Simulation summary

formula & space group & system & method & net unpaired spin inside the atomic Voronoi polyhedron [electrons] & local s-channel spin population (PAW-sphere projection) [electrons] & d-orbital spin population in the atom's PAW sphere [electrons] \\
\hline
monoclinic HfO2 & P21/c & Nb on Hf's site next to Zr on Hf's site, charge -1, spin 1, about C1 symmetry, nucleus: Zr with 7 O at 1.99 to 2.28 Å, part of the defect, 3.92 Å from the atom with the most spin & HSE & 0.020 & 0.002 & 0.015 \\